Within r2SCAN+rVV10, MgGa<sub>2</sub>GeN<sub>4</sub> in I-42m, tetragonal is found to have a volumetric mass density of 5.30 g/cm³, an energy relative to competing phases of 24 meV per atom and a cohesive energy (E<sub>coh</sub>) of 4.62 eV atom⁻¹.
Within r2SCAN+rVV10, Heusler ScPd<sub>2</sub>Sn in Fm-3m, cubic is found to have a volumetric mass density of 9.05 g/cm³, an energy relative to competing phases of -43 meV per atom, a cohesive energy (E<sub>coh</sub>) of 5.05 eV atom⁻¹ and a D(E<sub>F</sub>) of 0.42 per eV per atom.
Au<sub>2</sub>RhSn in P4/mmm, tetragonal was studied in DFT (r2SCAN), where its volumetric mass density equals 14.83 g/cm³, its cohesive energy (E<sub>coh</sub>) equals 3.97 eV atom⁻¹ and its D(E<sub>F</sub>) equals 0.563 per eV per atom.
stannic fluoride (SnF<sub>4</sub>) in I4/mmm, tetragonal was studied in r2SCAN+rVV10, where its volumetric mass density equals 5.11 g/cm³, its energy relative to competing phases equals -539 meV per atom and its cohesive energy (E<sub>coh</sub>) equals 4.08 eV atom⁻¹. In the lab, it shows a density of 4.78 g/cm³ (292 K) and a cohesive energy of 3.69 eV per atom (heats of formation).
Within DFT (r2SCAN), Ta<sub>8</sub>CN<sub>7</sub> in Fm-3m, cubic is found to have a volumetric mass density of 15.09 g/cm³, an energy relative to competing phases of 325 meV per atom, a cohesive energy (E<sub>coh</sub>) of 7.50 eV atom⁻¹ and a D(E<sub>F</sub>) of 0.40 per eV per atom.
Within DFT (r2SCAN), Hf3Cu4 in I4/mmm is found to have a volumetric mass density of 11.77 g/cm³, an energy relative to competing phases of 38 meV per atom, a cohesive energy (E<sub>coh</sub>) of 5.10 eV atom⁻¹ and a D(E<sub>F</sub>) of 0.37 per eV per atom.
HfMn<sub>2</sub>Ga<sub>5</sub> in I4/mmm, tetragonal was studied in DFT (r2SCAN), where its volumetric mass density equals 8.66 g/cm³, its energy relative to competing phases equals 7 meV per atom, its cohesive energy (E<sub>coh</sub>) equals 3.69 eV atom⁻¹ and its D(E<sub>F</sub>) equals 0.32 per eV per atom.
Within DFT (r2SCAN), TiNb<sub>5</sub>C<sub>4</sub> in C2/m, monoclinic is found to have a volumetric mass density of 7.24 g/cm³, an energy relative to competing phases of 46 meV per atom, a cohesive energy (E<sub>coh</sub>) of 7.39 eV atom⁻¹ and a D(E<sub>F</sub>) of 0.38 per eV per atom.
Within DFT (r2SCAN), Sm<sub>2</sub>MnTiO<sub>6</sub> in P2<sub>1</sub>/c, monoclinic is found to have a volumetric mass density of 6.86 g/cm³ and an energy relative to competing phases of -5 meV per atom.
A15 Ti<sub>3</sub>Hg was studied in DFT (r2SCAN), where its volumetric mass density equals 8.25 g/cm³, its energy relative to competing phases equals -55 meV per atom and its D(E<sub>F</sub>) equals 0.83 per eV per atom.
Within DFT (r2SCAN), inverse spinel magnesium orthostannate in Imma, orthorhombic is found to have a volumetric mass density of 4.76 g/cm³, an energy relative to competing phases of 10 meV per atom and a cohesive energy (E<sub>coh</sub>) of 5.08 eV atom⁻¹. In the lab, Mg2SnO4 (Fd-3m) shows a density of 4.74 g/cm³.
V<sub>5</sub>Cr in Cmmm, orthorhombic was studied in DFT (r2SCAN), where its volumetric mass density equals 6.51 g/cm³, its cohesive energy (E<sub>coh</sub>) equals 4.46 eV atom⁻¹ and its D(E<sub>F</sub>) equals 1.26 per eV per atom.